Relaxed structures from a DFT study of TaCl5 adsorbed on fluorinated β-Ga2O3(010), with 2.9 terminal F and 8.7 bridging F per nm²

They can include metastable forms and reference structures, such as a clean host or a free molecule. Learned potentials proposed many of the starting structures, and made any amorphous part.

A slab (Cl5F32Ga48O56Ta), relaxed in r2SCAN+rVV10 with the first 48 atoms held:
142
Lattice="11.595 0 0 -2.9132 11.8541 0 0 0 31" pbc="T T F"
F 0.421 1.846 5.002
F 6.207 1.847 5.006
F 2.45 10.017 5.001
F 8.243 10.016 5
F 1.438 5.93 5.186
F 7.235 5.929 5.186
F 4.337 5.929 5.371
F 10.134 5.93 5.371
Ga 0.072 5.023 6.224
Ga 5.868 5.022 6.224
Ga 2.802 6.839 6.224
Ga 8.6 6.838 6.224
F 1.545 0.019 6.572
F 7.342 0.02 6.572
Ga 1.179 1.976 6.566
Ga 6.975 1.976 6.567
O 1.456 3.825 6.609
F 4.438 3.794 6.647
O 7.253 3.825 6.608
F 10.237 3.793 6.646
O 1.418 8.035 6.608
O 7.216 8.034 6.609
F -1.565 8.067 6.646
F 4.232 8.066 6.645
Ga 1.692 9.885 6.566
Ga 7.489 9.884 6.566
F 1.327 11.842 6.574
F 7.125 11.844 6.573
O 0.003 5.939 7.832
O 2.871 5.923 7.832
O 5.801 5.938 7.832
O 8.669 5.922 7.832
O 2.711 2.022 7.922
O 8.508 2.022 7.923
Ga 2.882 4.02 7.894
Ga 8.68 4.019 7.893
Ga -0.009 7.841 7.893
Ga 5.79 7.84 7.894
O 0.161 9.838 7.921
O 5.959 9.839 7.92
Ga 4.268 1.071 8.055
Ga 10.066 1.071 8.054
O 0.104 1.823 8.086
O 5.9 1.823 8.087
O 2.77 10.037 8.085
O 8.567 10.038 8.085
Ga -1.396 10.79 8.053
Ga 4.402 10.79 8.053
Ga -0.034 4.845 9.316
Ga 5.764 4.849 9.321
Ga 2.905 7.013 9.32
Ga 8.713 7.011 9.32
O 4.158 3.972 9.378
O 9.955 3.968 9.374
O -1.282 7.9 9.375
O 4.515 7.887 9.376
O 7.333 3.844 9.469
O 1.542 3.85 9.468
O 1.339 8.022 9.47
O 7.134 8.005 9.466
O 4.27 0.077 9.613
O 10.063 0.058 9.585
Ga 1.348 1.86 9.558
Ga 7.128 1.854 9.568
Ga 1.533 10.018 9.569
Ga 7.329 10.001 9.556
O -1.388 11.803 9.581
O 4.408 11.798 9.585
O 0.058 5.882 10.846
Ga 2.991 4.078 10.895
Ga 8.774 4.07 10.888
O 5.859 5.854 10.872
O 2.806 5.995 10.864
O 8.607 5.984 10.857
Ga -0.101 7.799 10.891
Ga 5.696 7.769 10.885
O 2.796 2.084 10.989
O 8.587 2.083 10.979
O 0.092 9.787 10.99
O 5.885 9.766 10.977
Ga 10.162 1.085 11.123
O 0.172 1.964 11.072
O 5.964 1.961 11.094
O 2.697 9.921 11.092
O 8.509 9.889 11.067
Ga -1.485 10.776 11.115
Ga 4.317 10.773 11.124
Ga 4.362 1.067 11.196
O 10.009 4.112 12.368
O 4.171 4.159 12.421
Ga 5.835 4.833 12.405
Ga 0.033 4.876 12.373
Ga 2.825 7.014 12.39
Ga 8.624 6.987 12.392
O -1.339 7.736 12.37
O 4.47 7.73 12.373
Ga 1.456 1.903 12.546
O 1.584 3.923 12.494
O 7.41 3.907 12.534
O 1.266 7.949 12.526
O 7.077 7.951 12.513
Ga 7.235 9.949 12.541
O 1.46 0.007 12.604
Ga 7.253 1.897 12.564
Ga 1.442 9.98 12.596
O 7.228 11.845 12.607
O 4.38 11.851 12.611
O 4.346 0.03 12.735
F -0.092 2.142 13.799
O 2.9 2.14 13.813
F 5.752 2.135 13.818
O 8.692 2.101 13.835
O 0.001 9.738 13.837
F 3.014 9.664 13.78
O 5.827 9.74 13.843
F 8.785 9.7 13.804
Ga 2.982 3.991 13.89
Ga 8.931 3.951 13.884
F 0.102 5.929 13.87
F 8.615 5.924 13.884
F 2.804 5.955 13.912
F 5.967 5.953 13.857
Ga -0.251 7.895 13.879
Ga 5.579 7.895 13.863
Ga 10.072 0.903 14.219
Ga -1.396 10.933 14.202
Ga 4.449 10.931 14.219
Ga 4.276 0.985 14.386
F 3.013 11.761 15.096
F 8.655 11.848 15.068
F 4.41 4.344 15.222
F -0.14 11.834 15.253
F 5.833 11.844 15.263
F 9.607 4.093 15.489
F -0.921 7.735 15.484
F 4.93 7.714 15.479
Cl 1.757 3.942 15.97
Cl 4.433 1.815 16.629
Ta 3.924 4.223 17.169
Cl 3.338 6.364 17.517
Cl 6.106 4.515 17.681
Cl 3.083 3.394 19.096

A slab (Cl5F32Ga48O56Ta), relaxed in r2SCAN+rVV10 with the first 48 atoms held:
142
Lattice="11.595 0 0 -2.9132 11.8541 0 0 0 31" pbc="T T F"
F 0.421 1.846 5.002
F 6.207 1.847 5.006
F 2.45 10.017 5.001
F 8.243 10.016 5
F 1.438 5.93 5.186
F 7.235 5.929 5.186
F 4.337 5.929 5.371
F 10.134 5.93 5.371
Ga 0.072 5.023 6.224
Ga 5.868 5.022 6.224
Ga 2.802 6.839 6.224
Ga 8.6 6.838 6.224
F 1.545 0.019 6.572
F 7.342 0.02 6.572
Ga 1.179 1.976 6.566
Ga 6.975 1.976 6.567
O 1.456 3.825 6.609
F 4.438 3.794 6.647
O 7.253 3.825 6.608
F 10.237 3.793 6.646
O 1.418 8.035 6.608
O 7.216 8.034 6.609
F -1.565 8.067 6.646
F 4.232 8.066 6.645
Ga 1.692 9.885 6.566
Ga 7.489 9.884 6.566
F 1.327 11.842 6.574
F 7.125 11.844 6.573
O 0.003 5.939 7.832
O 2.871 5.923 7.832
O 5.801 5.938 7.832
O 8.669 5.922 7.832
O 2.711 2.022 7.922
O 8.508 2.022 7.923
Ga 2.882 4.02 7.894
Ga 8.68 4.019 7.893
Ga -0.009 7.841 7.893
Ga 5.79 7.84 7.894
O 0.161 9.838 7.921
O 5.959 9.839 7.92
Ga 4.268 1.071 8.055
Ga 10.066 1.071 8.054
O 0.104 1.823 8.086
O 5.9 1.823 8.087
O 2.77 10.037 8.085
O 8.567 10.038 8.085
Ga -1.396 10.79 8.053
Ga 4.402 10.79 8.053
Ga -0.032 4.846 9.32
Ga 5.763 4.851 9.325
Ga 2.911 7.009 9.324
Ga 8.704 7.018 9.31
O 4.158 3.973 9.376
O 9.956 3.968 9.38
O -1.283 7.893 9.372
O 4.513 7.893 9.374
O 1.538 3.846 9.468
O 7.338 3.849 9.474
O 1.336 8.007 9.468
O 7.134 8.02 9.469
O 4.268 0.059 9.588
O 10.06 0.075 9.605
Ga 1.338 1.854 9.561
Ga 7.139 1.861 9.563
Ga 1.532 10.002 9.56
Ga 7.324 10.016 9.564
O -1.387 11.797 9.585
O 4.405 11.805 9.584
O 8.61 5.992 10.849
Ga 2.982 4.072 10.893
Ga 8.786 4.08 10.894
O 0.051 5.858 10.869
O 5.861 5.88 10.861
O 2.799 5.985 10.863
Ga -0.102 7.776 10.884
Ga 5.683 7.798 10.896
O 2.794 2.082 10.979
O 8.592 2.092 11.003
O 0.09 9.771 10.979
O 5.875 9.789 10.983
Ga 4.365 1.08 11.13
O 0.17 1.959 11.076
O 5.969 1.964 11.08
O 2.706 9.892 11.076
O 8.489 9.919 11.083
Ga -1.485 10.77 11.122
Ga 4.304 10.785 11.126
Ga 10.162 1.075 11.174
Ga 8.605 7.053 12.345
O -1.346 7.766 12.347
O 4.209 4.124 12.374
O 9.995 4.129 12.423
Ga 0.053 4.841 12.399
Ga 5.83 4.885 12.4
Ga 2.808 6.978 12.407
O 4.437 7.73 12.372
O 1.615 3.905 12.524
O 7.386 3.927 12.53
O 1.257 7.939 12.529
O 7.036 7.965 12.505
O 7.257 0.013 12.618
Ga 1.455 1.897 12.554
Ga 7.244 1.911 12.563
Ga 1.431 9.941 12.554
Ga 7.223 9.974 12.58
O 1.426 11.843 12.618
O -1.423 11.85 12.608
O 10.119 0.023 12.7
F -0.092 2.113 13.746
O 2.88 2.101 13.84
F 5.696 2.138 13.805
F 8.568 5.969 13.819
F 2.981 9.709 13.805
O 5.79 9.744 13.844
F 8.792 9.676 13.764
O 8.654 2.147 13.87
Ga 3.132 3.946 13.9
Ga 8.833 3.99 13.877
F 0.058 5.943 13.868
F 2.76 5.904 13.898
F 5.9 5.956 13.888
Ga -0.278 7.898 13.872
Ga 5.516 7.905 13.884
O 0.018 9.737 13.855
Ga 4.269 0.908 14.226
Ga -1.358 10.933 14.219
Ga 4.402 10.943 14.222
Ga 10.057 0.953 14.339
F -2.792 11.77 15.084
F 2.874 11.851 15.08
F 0.035 11.846 15.267
F 5.705 11.838 15.267
F 4.017 4.083 15.403
F -1.016 7.729 15.45
F 4.77 7.763 15.457
Cl 9.091 4.483 16.046
F 10.342 1.775 16.068
Cl 0.807 3.899 16.091
Ta 10.768 3.068 17.535
Cl 8.844 2.272 18.5
Cl 0.575 1.678 18.611
Cl -0.733 4.898 18.86

A slab (Cl5F32Ga48O56Ta), relaxed in r2SCAN+rVV10 with the first 48 atoms held:
142
Lattice="11.595 0 0 -2.9132 11.8541 0 0 0 31" pbc="T T F"
F 0.421 1.846 5.002
F 6.207 1.847 5.006
F 2.45 10.017 5.001
F 8.243 10.016 5
F 1.438 5.93 5.186
F 7.235 5.929 5.186
F 4.337 5.929 5.371
F 10.134 5.93 5.371
Ga 0.072 5.023 6.224
Ga 5.868 5.022 6.224
Ga 2.802 6.839 6.224
Ga 8.6 6.838 6.224
F 1.545 0.019 6.572
F 7.342 0.02 6.572
Ga 1.179 1.976 6.566
Ga 6.975 1.976 6.567
O 1.456 3.825 6.609
F 4.438 3.794 6.647
O 7.253 3.825 6.608
F 10.237 3.793 6.646
O 1.418 8.035 6.608
O 7.216 8.034 6.609
F -1.565 8.067 6.646
F 4.232 8.066 6.645
Ga 1.692 9.885 6.566
Ga 7.489 9.884 6.566
F 1.327 11.842 6.574
F 7.125 11.844 6.573
O 0.003 5.939 7.832
O 2.871 5.923 7.832
O 5.801 5.938 7.832
O 8.669 5.922 7.832
O 2.711 2.022 7.922
O 8.508 2.022 7.923
Ga 2.882 4.02 7.894
Ga 8.68 4.019 7.893
Ga -0.009 7.841 7.893
Ga 5.79 7.84 7.894
O 0.161 9.838 7.921
O 5.959 9.839 7.92
Ga 4.268 1.071 8.055
Ga 10.066 1.071 8.054
O 0.104 1.823 8.086
O 5.9 1.823 8.087
O 2.77 10.037 8.085
O 8.567 10.038 8.085
Ga -1.396 10.79 8.053
Ga 4.402 10.79 8.053
Ga -0.038 4.852 9.322
Ga 5.766 4.85 9.322
Ga 2.909 7.019 9.313
Ga 8.703 7.017 9.316
O 4.159 3.972 9.373
O 9.955 3.966 9.373
O -1.284 7.894 9.372
O 4.516 7.893 9.384
O 7.333 3.843 9.47
O 1.537 3.853 9.465
O 1.339 8.02 9.47
O 7.128 8.013 9.472
O 4.266 0.06 9.587
O 10.056 0.053 9.579
Ga 7.141 1.844 9.566
Ga 1.344 1.857 9.554
Ga 1.544 10.006 9.57
Ga 7.326 9.998 9.561
O -1.391 11.799 9.586
O 4.4 11.783 9.611
Ga 2.977 4.087 10.881
Ga 8.776 4.068 10.889
O 0.071 5.882 10.859
O 5.866 5.873 10.864
O 2.815 6.005 10.855
O 8.611 5.986 10.851
Ga -0.109 7.794 10.887
Ga 5.678 7.787 10.912
O 2.793 2.088 10.972
O 8.584 2.074 10.983
O 0.086 9.78 10.982
O 5.872 9.777 11.001
Ga 4.362 1.085 11.125
Ga 10.158 1.079 11.113
O 5.978 1.943 11.089
O 0.165 1.96 11.063
O 2.71 9.897 11.102
O 8.494 9.895 11.077
Ga -1.494 10.772 11.124
Ga 4.308 10.798 11.195
O 4.213 4.125 12.36
O 10.022 4.119 12.358
Ga 0.059 4.868 12.389
Ga 5.854 4.851 12.387
Ga 2.824 7.027 12.379
Ga 8.624 7 12.376
O 4.49 7.69 12.444
O -1.347 7.761 12.363
Ga 1.447 1.909 12.532
O 1.601 3.893 12.494
O 7.414 3.916 12.517
O 7.069 7.946 12.517
O 1.26 7.96 12.538
O 1.456 0.015 12.607
O 4.306 0.009 12.617
Ga 7.241 1.894 12.585
Ga 1.422 9.963 12.572
Ga 7.206 9.952 12.56
O 7.217 11.852 12.606
O 4.335 11.845 12.726
O 2.853 2.115 13.845
O 8.681 2.133 13.829
F -0.095 2.172 13.801
F 5.666 2.197 13.778
F 2.644 5.862 13.793
O 5.744 9.722 13.834
F 8.765 9.734 13.797
O -0.016 9.758 13.842
F 2.926 9.756 13.849
Ga 3.119 3.95 13.857
Ga 8.94 3.974 13.873
F 0.039 5.941 13.876
F 5.901 5.905 13.907
F 8.586 5.93 13.866
Ga -0.274 7.91 13.881
Ga 5.65 7.866 13.947
Ga 4.243 0.932 14.222
Ga 10.091 0.95 14.191
Ga -1.388 10.964 14.222
Ga 4.403 10.917 14.385
F 0.047 0.028 15.069
F 5.703 0.111 15.104
F 8.848 0.047 15.236
F 2.875 0.013 15.265
F 3.831 4.163 15.442
F 9.656 4.12 15.46
F -0.974 7.772 15.477
Cl 3.984 7.342 15.62
Cl 7.064 7.989 15.906
Cl 4.391 10.251 16.778
Ta 5.227 8.075 17.589
F 5.709 6.341 17.974
Cl 3.38 7.915 18.891
Cl 6.66 9.126 18.986
